Formula; Space group; Theory; Bader volume averaged over Li sites [Å³]; Bader volume averaged over Nb sites [Å³]; Bader volume averaged over O sites [Å³]
monoclinic LiNb3O8; C2/c; r2SCAN meta-GGA; 3.3; 9.2; 13.4